Relaxed structures from a DFT study of the reaction WCl5 → WCl4* + Cl* (dissociative adsorption) on bare Cu(100)

They can include metastable forms and reference structures, such as a clean host or a free molecule. Learned potentials proposed many of the starting structures, and made any amorphous part.

A slab (Cl5Cu64W, net moment 2.5 μB), relaxed in r2SCAN+rVV10 with the first 32 atoms held:
70
Lattice="10.07 0 0 0 10.07 0 0 0 22.5" pbc="T T F"
Cu 1.259 1.259 6
Cu 3.776 1.259 6
Cu 6.294 1.259 6
Cu 8.811 1.259 6
Cu 1.259 3.776 6
Cu 3.776 3.776 6
Cu 6.294 3.776 6
Cu 8.811 3.776 6
Cu 1.259 6.294 6
Cu 3.776 6.294 6
Cu 6.294 6.294 6
Cu 8.811 6.294 6
Cu 1.259 8.811 6
Cu 3.776 8.811 6
Cu 6.294 8.811 6
Cu 8.811 8.811 6
Cu 0 0 7.78
Cu 2.518 0 7.78
Cu 5.035 0 7.78
Cu 7.552 0 7.78
Cu 0 2.518 7.78
Cu 2.518 2.518 7.78
Cu 5.035 2.518 7.78
Cu 7.552 2.518 7.78
Cu 0 5.035 7.78
Cu 2.518 5.035 7.78
Cu 5.035 5.035 7.78
Cu 7.552 5.035 7.78
Cu 0 7.552 7.78
Cu 2.518 7.552 7.78
Cu 5.035 7.552 7.78
Cu 7.552 7.552 7.78
Cu 1.26 1.258 9.642
Cu 3.767 1.259 9.578
Cu 6.295 1.259 9.586
Cu 8.82 1.258 9.577
Cu 1.259 3.768 9.577
Cu 3.769 3.77 9.575
Cu 6.296 3.774 9.57
Cu 8.817 3.77 9.573
Cu 1.259 6.293 9.587
Cu 3.774 6.292 9.57
Cu 6.293 6.294 9.551
Cu 8.814 6.295 9.569
Cu 1.26 8.82 9.578
Cu 3.769 8.819 9.575
Cu 6.293 8.814 9.57
Cu 8.818 8.818 9.574
Cu 5.058 2.524 11.31
Cu 7.533 2.523 11.321
Cu 5.047 5.046 11.288
Cu 7.541 5.048 11.287
Cu 2.523 5.054 11.321
Cu 10.063 5.058 11.312
Cu 2.523 7.53 11.313
Cu 5.046 7.541 11.288
Cu 7.54 7.541 11.287
Cu 10.065 7.532 11.317
Cu 5.055 10.065 11.317
Cu 7.531 10.063 11.314
Cu 2.53 2.526 11.37
Cu 10.062 2.528 11.363
Cu 2.528 10.059 11.374
Cu 10.06 10.061 11.367
W 1.242 1.268 13.496
Cl 9.53 2.962 13.543
Cl 2.938 3.041 13.558
Cl 3.012 9.643 13.567
Cl 9.608 9.569 13.551
Cl 1.226 1.277 15.802

A slab (Cl5Cu64W, net moment 2.6 μB), relaxed in r2SCAN+rVV10 with the first 32 atoms held:
70
Lattice="10.07 0 0 0 10.07 0 0 0 22.5" pbc="T T F"
Cu 1.259 1.259 6
Cu 3.776 1.259 6
Cu 6.294 1.259 6
Cu 8.811 1.259 6
Cu 1.259 3.776 6
Cu 3.776 3.776 6
Cu 6.294 3.776 6
Cu 8.811 3.776 6
Cu 1.259 6.294 6
Cu 3.776 6.294 6
Cu 6.294 6.294 6
Cu 8.811 6.294 6
Cu 1.259 8.811 6
Cu 3.776 8.811 6
Cu 6.294 8.811 6
Cu 8.811 8.811 6
Cu 0 0 7.78
Cu 2.518 0 7.78
Cu 5.035 0 7.78
Cu 7.552 0 7.78
Cu 0 2.518 7.78
Cu 2.518 2.518 7.78
Cu 5.035 2.518 7.78
Cu 7.552 2.518 7.78
Cu 0 5.035 7.78
Cu 2.518 5.035 7.78
Cu 5.035 5.035 7.78
Cu 7.552 5.035 7.78
Cu 0 7.552 7.78
Cu 2.518 7.552 7.78
Cu 5.035 7.552 7.78
Cu 7.552 7.552 7.78
Cu 1.227 1.235 9.548
Cu 3.794 1.234 9.556
Cu 6.284 1.272 9.578
Cu 8.822 1.273 9.596
Cu 1.233 3.806 9.552
Cu 3.809 3.795 9.569
Cu 6.271 3.78 9.607
Cu 8.813 3.776 9.586
Cu 1.267 6.27 9.607
Cu 3.776 6.293 9.576
Cu 6.283 6.282 9.58
Cu 8.834 6.274 9.586
Cu 1.271 8.82 9.585
Cu 3.76 8.83 9.596
Cu 6.3 8.817 9.561
Cu 8.82 8.807 9.563
Cu 2.504 2.51 11.113
Cu 7.53 2.514 11.298
Cu 7.55 5.046 11.297
Cu 2.51 7.558 11.294
Cu 5.053 7.587 11.285
Cu 7.559 7.551 11.297
Cu 10.067 7.553 11.303
Cu 5.073 10.048 11.308
Cu 10.053 10.04 11.316
Cu 7.566 10.062 11.295
Cu 2.527 0.015 11.426
Cu 4.99 2.507 11.416
Cu 10.055 2.485 11.378
Cu 2.536 5.002 11.378
Cu 5.07 5.085 11.404
Cu 10.055 5.058 11.41
Cl 0.432 3.676 13.37
W 2.895 2.965 13.53
Cl 3.66 5.3 13.452
Cl 2.207 0.601 13.625
Cl 5.179 2.283 13.695
Cl 2.523 3.085 15.805

A slab (Cl5Cu64W, net moment 2.5 μB), relaxed in r2SCAN+rVV10 with the first 32 atoms held:
70
Lattice="10.07 0 0 0 10.07 0 0 0 22.5" pbc="T T F"
Cu 1.259 1.259 6
Cu 3.776 1.259 6
Cu 6.294 1.259 6
Cu 8.811 1.259 6
Cu 1.259 3.776 6
Cu 3.776 3.776 6
Cu 6.294 3.776 6
Cu 8.811 3.776 6
Cu 1.259 6.294 6
Cu 3.776 6.294 6
Cu 6.294 6.294 6
Cu 8.811 6.294 6
Cu 1.259 8.811 6
Cu 3.776 8.811 6
Cu 6.294 8.811 6
Cu 8.811 8.811 6
Cu 0 0 7.78
Cu 2.518 0 7.78
Cu 5.035 0 7.78
Cu 7.552 0 7.78
Cu 0 2.518 7.78
Cu 2.518 2.518 7.78
Cu 5.035 2.518 7.78
Cu 7.552 2.518 7.78
Cu 0 5.035 7.78
Cu 2.518 5.035 7.78
Cu 5.035 5.035 7.78
Cu 7.552 5.035 7.78
Cu 0 7.552 7.78
Cu 2.518 7.552 7.78
Cu 5.035 7.552 7.78
Cu 7.552 7.552 7.78
Cu 1.257 1.26 9.566
Cu 3.779 1.262 9.564
Cu 6.282 1.263 9.574
Cu 8.819 1.262 9.577
Cu 1.252 3.789 9.632
Cu 3.774 3.782 9.572
Cu 6.281 3.771 9.591
Cu 8.82 3.776 9.58
Cu 1.253 6.283 9.586
Cu 3.769 6.286 9.574
Cu 6.299 6.289 9.569
Cu 8.823 6.283 9.583
Cu 1.251 8.819 9.588
Cu 3.778 8.805 9.563
Cu 6.3 8.809 9.552
Cu 8.821 8.825 9.58
Cu 2.511 2.504 11.306
Cu 7.522 2.51 11.29
Cu 7.535 5.033 11.321
Cu 5.061 5.05 11.31
Cu 2.519 7.571 11.314
Cu 5.047 7.561 11.287
Cu 7.548 7.558 11.292
Cu 10.064 7.58 11.304
Cu 2.537 10.038 11.291
Cu 5.053 10.044 11.286
Cu 7.539 10.06 11.291
Cu 5.043 2.511 11.368
Cu 10.054 2.527 11.356
Cu 2.531 5.048 11.369
Cu 10.058 5.053 11.411
Cu 0.005 10.065 11.374
Cl 3.392 2.138 13.417
Cl 9.973 1.633 13.485
W 1.386 3.634 13.48
Cl 9.547 5.124 13.644
Cl 2.907 5.539 13.578
Cl 1.467 3.46 15.779

A slab (Cl5Cu64W, net moment 2.6 μB), relaxed in r2SCAN+rVV10 with the first 32 atoms held:
70
Lattice="10.07 0 0 0 10.07 0 0 0 22.5" pbc="T T F"
Cu 1.259 1.259 6
Cu 3.776 1.259 6
Cu 6.294 1.259 6
Cu 8.811 1.259 6
Cu 1.259 3.776 6
Cu 3.776 3.776 6
Cu 6.294 3.776 6
Cu 8.811 3.776 6
Cu 1.259 6.294 6
Cu 3.776 6.294 6
Cu 6.294 6.294 6
Cu 8.811 6.294 6
Cu 1.259 8.811 6
Cu 3.776 8.811 6
Cu 6.294 8.811 6
Cu 8.811 8.811 6
Cu 0 0 7.78
Cu 2.518 0 7.78
Cu 5.035 0 7.78
Cu 7.552 0 7.78
Cu 0 2.518 7.78
Cu 2.518 2.518 7.78
Cu 5.035 2.518 7.78
Cu 7.552 2.518 7.78
Cu 0 5.035 7.78
Cu 2.518 5.035 7.78
Cu 5.035 5.035 7.78
Cu 7.552 5.035 7.78
Cu 0 7.552 7.78
Cu 2.518 7.552 7.78
Cu 5.035 7.552 7.78
Cu 7.552 7.552 7.78
Cu 3.783 1.258 9.548
Cu 8.814 1.259 9.548
Cu 1.278 1.259 9.576
Cu 6.281 1.259 9.568
Cu 1.272 3.777 9.597
Cu 3.77 3.769 9.587
Cu 6.28 3.761 9.58
Cu 8.819 3.789 9.563
Cu 1.251 6.294 9.638
Cu 3.756 6.294 9.572
Cu 6.295 6.294 9.558
Cu 8.819 6.294 9.588
Cu 1.272 8.81 9.597
Cu 3.769 8.819 9.587
Cu 6.28 8.827 9.58
Cu 8.819 8.798 9.563
Cu 7.573 0.01 11.276
Cu 10.06 0.03 11.292
Cu 7.572 2.508 11.275
Cu 10.06 2.488 11.293
Cu 7.517 5.031 11.303
Cu 5.054 5.054 11.296
Cu 5.053 7.534 11.295
Cu 7.516 7.556 11.304
Cu 2.493 0.004 11.357
Cu 2.493 2.513 11.356
Cu 5.082 2.552 11.352
Cu 2.545 5.018 11.378
Cu 10.032 5.001 11.371
Cu 2.544 7.569 11.378
Cu 10.03 7.587 11.373
Cu 5.083 10.035 11.353
Cl 3.901 1.259 12.98
W 1.229 6.292 13.325
Cl 2.914 4.626 13.695
Cl 9.617 4.605 13.675
Cl 2.907 7.966 13.696
Cl 9.609 7.97 13.678

A slab (Cl5Cu64W, net moment 1.9 μB), relaxed in r2SCAN+rVV10 with the first 32 atoms held:
70
Lattice="10.07 0 0 0 10.07 0 0 0 22.5" pbc="T T F"
Cu 1.259 1.259 6
Cu 3.776 1.259 6
Cu 6.294 1.259 6
Cu 8.811 1.259 6
Cu 1.259 3.776 6
Cu 3.776 3.776 6
Cu 6.294 3.776 6
Cu 8.811 3.776 6
Cu 1.259 6.294 6
Cu 3.776 6.294 6
Cu 6.294 6.294 6
Cu 8.811 6.294 6
Cu 1.259 8.811 6
Cu 3.776 8.811 6
Cu 6.294 8.811 6
Cu 8.811 8.811 6
Cu 0 0 7.78
Cu 2.518 0 7.78
Cu 5.035 0 7.78
Cu 7.552 0 7.78
Cu 0 2.518 7.78
Cu 2.518 2.518 7.78
Cu 5.035 2.518 7.78
Cu 7.552 2.518 7.78
Cu 0 5.035 7.78
Cu 2.518 5.035 7.78
Cu 5.035 5.035 7.78
Cu 7.552 5.035 7.78
Cu 0 7.552 7.78
Cu 2.518 7.552 7.78
Cu 5.035 7.552 7.78
Cu 7.552 7.552 7.78
Cu 6.291 3.776 9.549
Cu 6.288 1.236 9.588
Cu 1.232 1.287 9.551
Cu 3.805 1.287 9.551
Cu 8.846 1.26 9.614
Cu 1.26 3.77 9.56
Cu 3.756 3.778 9.583
Cu 8.822 3.767 9.576
Cu 1.264 6.278 9.587
Cu 3.758 6.299 9.628
Cu 6.267 6.32 9.576
Cu 8.824 6.278 9.575
Cu 1.239 8.797 9.552
Cu 3.804 8.773 9.557
Cu 6.281 8.819 9.6
Cu 8.823 8.834 9.582
Cu 2.532 0.022 11.12
Cu 7.573 0.008 11.302
Cu 5.058 2.547 11.304
Cu 7.533 2.524 11.292
Cu 5.05 5.02 11.298
Cu 7.526 5.035 11.284
Cu 7.573 7.54 11.284
Cu 10.031 7.547 11.3
Cu 5.016 0.049 11.419
Cu 2.561 2.444 11.392
Cu 10.039 2.509 11.371
Cu 2.548 5.023 11.361
Cu 10.02 5.064 11.353
Cu 5.063 7.522 11.417
Cu 2.471 7.577 11.378
Cu 0.042 10.05 11.462
Cl 1.201 3.825 12.981
W 2.635 9.597 13.421
Cl 5.007 8.867 13.452
Cl 2.108 7.313 13.694
Cl 0.316 0.037 13.78
Cl 3.286 1.366 14.605

A slab (Cl5Cu64W, net moment 2 μB), relaxed in r2SCAN+rVV10 with the first 32 atoms held:
70
Lattice="10.07 0 0 0 10.07 0 0 0 22.5" pbc="T T F"
Cu 1.259 1.259 6
Cu 3.776 1.259 6
Cu 6.294 1.259 6
Cu 8.811 1.259 6
Cu 1.259 3.776 6
Cu 3.776 3.776 6
Cu 6.294 3.776 6
Cu 8.811 3.776 6
Cu 1.259 6.294 6
Cu 3.776 6.294 6
Cu 6.294 6.294 6
Cu 8.811 6.294 6
Cu 1.259 8.811 6
Cu 3.776 8.811 6
Cu 6.294 8.811 6
Cu 8.811 8.811 6
Cu 0 0 7.78
Cu 2.518 0 7.78
Cu 5.035 0 7.78
Cu 7.552 0 7.78
Cu 0 2.518 7.78
Cu 2.518 2.518 7.78
Cu 5.035 2.518 7.78
Cu 7.552 2.518 7.78
Cu 0 5.035 7.78
Cu 2.518 5.035 7.78
Cu 5.035 5.035 7.78
Cu 7.552 5.035 7.78
Cu 0 7.552 7.78
Cu 2.518 7.552 7.78
Cu 5.035 7.552 7.78
Cu 7.552 7.552 7.78
Cu 6.288 1.264 9.55
Cu 1.22 3.745 9.534
Cu 1.219 6.334 9.547
Cu 3.808 6.332 9.534
Cu 1.279 1.27 9.58
Cu 3.774 1.265 9.605
Cu 8.801 1.265 9.576
Cu 3.828 3.724 9.557
Cu 6.287 3.778 9.605
Cu 8.806 3.778 9.613
Cu 6.283 6.274 9.581
Cu 8.826 6.274 9.587
Cu 1.279 8.797 9.586
Cu 3.774 8.816 9.613
Cu 6.288 8.822 9.577
Cu 8.802 8.82 9.579
Cu 2.516 5.036 11.017
Cu 0.017 0.003 11.285
Cu 2.501 0.004 11.307
Cu 10.062 2.486 11.304
Cu 7.548 5.051 11.307
Cu 7.551 7.536 11.286
Cu 5.067 7.56 11.305
Cu 10.037 7.586 11.312
Cu 5.037 2.516 11.363
Cu 7.581 2.543 11.358
Cu 2.503 2.561 11.443
Cu 4.99 5.05 11.444
Cu 5.009 10.042 11.358
Cu 7.59 10.033 11.353
Cu 0.039 5.036 11.453
Cu 2.517 7.513 11.454
Cl 6.318 1.236 12.997
W 2.542 5.013 13.329
Cl 2.546 2.662 13.772
Cl 0.193 5.012 13.779
Cl 4.893 5.01 13.772
Cl 2.544 7.362 13.781
